DFT results

According to r2SCAN meta-GGA, CdBH5 in C2/c (on the lattice of ZnBH5) has a hole mass (harmonic mean over directions) of 0.734 m_e.
According to DFT (PBEsol), ZrHf2PbO7 in P2_1/m has a hole mass (harmonic mean over directions) of 2.157 m_e.
According to rVV10, C22H24S4 in P-1 (remark: doubtful: the cell isn't fully relaxed) has a hole mass (harmonic mean over directions) of 2.300 m_e.
According to GLLB-SC, Ga2In4Se5S in P3m1 has a hole mass (harmonic mean over directions) of 0.329 m_e.
At the r2SCAN meta-GGA level, Ga6PAs5 in C2 (uniaxial [100] strain of +2%) shows a hole mass (harmonic mean over directions) of 0.134 m_e, an energy relative to the unstrained cell of 3.034 meV/atom and a uniaxial stress, positive in tension of 2.183 GPa.
According to rev-vdW-DF2, Zn4SbP3Br4 in Cm has a hole mass (harmonic mean over directions) of 0.326 m_e.
According to DFT-LDA, ScLiSe2 in P3m1 has a hole mass (harmonic mean over directions) of 0.363 m_e.
At the DFT (PBEsol) level, Zn3SSeTe in Imm2 (+3% [010] uniaxial strain, lateral dimensions fixed) shows a hole mass (harmonic mean over directions) of 0.221 m_e, an energy relative to the unstrained cell of 6.299 meV/atom and a uniaxial stress, positive in tension of 3.039 GPa.